Calculated properties

Ge-Si oxidation reaction of Ge(OH)₂F-SiH₃ (a molecular model of SiGe) with aqueous peroxyacetic acid, extra explicit H2O: 3, etchant: 1 mol/L, reaction type: multistep oxidation | ωB97M-V/SMD//B3LYP-D4 (remark: this method missed its lab check; ωB97M-V's barriers for Ge and SiGe are far above those from measured etch rates) | effective activation Gibbs energy at 25 °C (maximum rise above the lowest preceding minimum, reactants included): 66.8 kJ mol⁻¹ | common logarithm of the transition-state theory (TST) rate per bond per second in 1 molar etchant at 25 °C: 1.1 | log10 of the bimolecular Eyring rate constant per bond (L mol⁻¹ s⁻¹, 25 °C, dilute limit): 1.1
amorphous In-Ga-Zn-O (In:Ga:Zn = 1:1:2), Ga atom (with a share of the trapped electrons; neighbours O at 1.94, 1.98 and 2.00 Å; nearest metal Zn at 2.49 Å; 4.29 Å from the defect) at interstitial H (charge -1; as a hydroxyl; nearest metals Zn at 2.4 Å, Zn at 2.5 Å, Zn at 2.6 Å, Zn at 2.7 Å and In at 2.8 Å) | r²SCAN (remark: such values missed their lab check; a learned potential made the glass; it may ionize in a larger cell; metals trap two of the electrons, and in HSE06 such forms are almost never as stable as charge +1) | NQCC C_Q for Ga-71: -23.4 MHz | ηQ: 0.07